Q: What does harmonic transition-state theory on RPBE//rev-vdW-DF2 give for the surface reaction CH3CH(CH3)OH* → CH3C(CH3)OH* + H* on the (110) face of molybdenum with 1.1 preadsorbed C6H5CH3 per nm² (supercell area of 1.75 nm²) (remark: any barrier to entering the layer is left out; may be too fast, as any rise to the separated fragments isn't counted)?
A: The decadic logarithm of the reactive sticking coefficient at 300 °C in the absence of blocking by the layer is -13.1.

Q: What does harmonic transition-state theory on optB88-vdW//rev-vdW-DF2 give for H2O(a) → OH(a) + H(a) on Ru(0001) precovered with 0.6 p-cymene/nm² (1.59 nm² cell, cymene: p-cymene) (remark: the same calculation in rev-vdW-DF2 missed its lab check on clean surfaces' barriers; any barrier to entering the layer is left out)?
A: The decadic logarithm of the reactive sticking coefficient at 300 °C in the absence of blocking by the layer is -2.5.

Task: estimate the harmonic transition-state theory on r2SCAN+rVV10//rev-vdW-DF2 result for the reaction Ir(EtCp)(chd)* → Ir(cyclo[C(CHCH3)CHCHCHCH])(chd)* + H* on Ir(211) precovered with 1.6 (EtCp) per nm² (1.82 nm² cell, chd: 1,3-cyclohexadiene) (remark: the same calculation in rev-vdW-DF2 missed its lab check on clean surfaces' barriers; may be too fast, as any rise to the separated fragments isn't counted).
Answer: decadic logarithm of the reactive sticking coefficient at 300 °C in the absence of blocking by the layer 0.0